Computed values

1. gaseous Mo(NtBu)Me2⁻, doublet, anion of: (tert-butylimido)dimethylmolybdenum: ωB97X-D3(BJ) (remark: a ground state's spin is unsure) zero-point energy 5.254 eV
2. Si(111), with one H on each top Si atom, etch step (*Si)3Si• + HBr(g) → (*Si)3SiBr + H(g) (the dangling bond taking Br from HBr), 1.15 nm² cell: HSE06-D3(BJ)//r2SCAN+rVV10 (remark: not checked against measurements) ΔE$_{ads}$ prior to reaction (< 0 when bound) -0.31 eV, overall reaction energy (isolated reactants to isolated products) 0.11 eV, energy of the adsorbed products relative to the separated reactants 0.11 eV, desorption energy of the gas-phase product 0.00 eV
3. gaseous SiMe3, name: trimethylsilyl radical: ωB97M-V//ωB97X-D3(BJ) energy change of the cation on relaxation from the neutral geometry -1.04 eV, anion energy change on optimisation from the neutral molecule's geometry -0.56 eV
4. conversion of H$_3$PO$_4$ and Ge(OH)$_2$(GeH$_3$)$_2$ to P(O)(OH)$_2$(OGe(OH)$_2$(GeH$_3$)) and GeH$_4$ in aqueous medium, undissociated solutes at 1 mol L⁻¹ in pure water, no explicit solvent molecules: PBE0-D3(BJ)/SMD//B3LYP-D4 (remark: checked against only a few measurements) ΔG$_{rxn}$ at 25 °C -23.5 kJ/mol
5. reaction IrH(PF$_3$)$_4$(g) → IrH(PF$_3$)$_3$(g) + PF$_3$(g): r2SCAN-D4//ωB97X-D3(BJ) (remark: not checked against measurements) ΔE$_{diss}$(0 K) 1.95 eV
6. gas-phase reaction GaH2(NHMe) → GaH3 + HN=CH2: PBE0-D3(BJ) (remark: not checked against measurements; the saddle lies below the separated products) single-step enthalpy barrier at 298 K 156.5 kJ/mol, single-step entropy of activation, ΔS‡, at 298 K and 1 bar -8 J/(mol K)
7. interstitial H$_2$ molecule in a-InZnO with In:Zn = 1:2, averaged over sites adjacent to voids, E$_F$ at the CBM, relative to H$_2$ gas: HISS (remark: a learned potential made the glass; not checked against measurements) defect formation energy (DFE) for q = 0, H$_2$ in molecular form 0.31 eV
8. gas-phase dissociative ionization e⁻ + SnMe(SiH3) → Sn(SiH3)⁺ + CH3 + 2 e⁻: CCSD(T)//ωB97X-D3(BJ) (remark: not checked against measurements) E$_{th}$ (thermochemical, 0 K) 9.42 eV
9. reaction GeH$_2$(OH)$_2$(g) → GeH$_2$(OH)(g) + OH(g): r2SCAN-D4//ωB97X-D3(BJ) (remark: not checked against measurements) ΔE$_{diss}$(0 K) 4.27 eV
10. a-InGaZnO$_4$ at a low density of 5.24 g/cm³, O atom (bonded to 2 Ga and 1 Zn; 2.94 Å from the defect) at an O vacancy holding one H (charge +1; as H on metal; the missing O was bonded to 2 Ga and 1 Zn; nearest metals Ga at 1.9 Å, Zn at 2.7 Å, Ga at 3.1 Å, Zn at 3.2 Å and Ga at 3.3 Å): LAK on r2SCAN geometries (remark: such values missed their lab check; a learned potential made the glass) ¹⁷O C_Q 5.23 MHz
11. C15 LuNi$_2$, r2SCAN-optimized geometry: HSE06 + Boltzmann transport with a constant mean free path (remark: the same calculation in r2SCAN missed its lab check) Hall carrier concentration n$_H$ at 295 K (from the magnitude of the mean R$_H$) 6.50 ×10²² cm⁻³, Hall mobility μ$_H$ at 295 K per nanometer of mean free path 0.580 cm² V⁻¹ s⁻¹
12. adsorbed O$_2$ on the Si$_{0.5}$Ge$_{0.5}$(100)-2×1 surface with singly H-terminated dimers (one H per dimer atom), coverage 0.82 per nm², reacted: 2 of its O on 1 Si, inserted into a surface bond, and in the surface 1 Si-Si bond opened: ωB97M-V//r2SCAN+rVV10 (remark: not checked against measurements; one random arrangement of the alloy; other products may be lower) reactive adsorption energy from the gas (negative if exothermic) -2.30 eV
13. the reaction CN* → C* + N* on Si-terminated Mo3Si(110): RPBE//rev-vdW-DF2 (remark: not checked against measurements) energy of reaction with all species adsorbed separately 0.50 eV
14. interstitial O in non-crystalline In-Zn oxide of metal ratio In:Zn = 2:1, site relaxing to an O–O peroxide dimer in the 0 charge state, with neighbors Zn at 2.08 Å and In at 2.18 and 2.44 Å on one end, In at 2.26 and 2.27 Å on the other: HSE06 (relaxed in HSE06) (remark: a learned potential made the glass; not checked against measurements, and a related check on crystals missed; one site in one model; includes a lasting rearrangement of the glass) E$_c$ − ε(0/-) 0.45 eV, E$_c$ − ε(-/2-) 1.22 eV, ε(0/2-) − E$_v$ 1.18 eV, ε(0/-) − E$_v$ 1.56 eV, ε(-/2-) − E$_v$ 0.80 eV
15. F-covered Al(111) at a coverage of 1.2 F atoms/nm², starting from the clean surface, in-plane supercell area: 0.83 nm2: rev-vdW-DF2//r2SCAN+rVV10 (remark: r2SCAN+rVV10 missed its lab check on level shifts) Φ 4.80 eV, change in work function from the unmodified surface 0.56 eV
16. gallium nitride, rhodium substitutional on gallium, total spin moment of 0 μB in the +2 charge state and 1 μB in the +1 charge state: r²SCAN (remark: from an extrapolated curve; such barriers missed their lab check, and real ones can be far lower) classical e⁻ capture barrier (CCD curve crossing, q$_{initial}$ = +2) 0.74 eV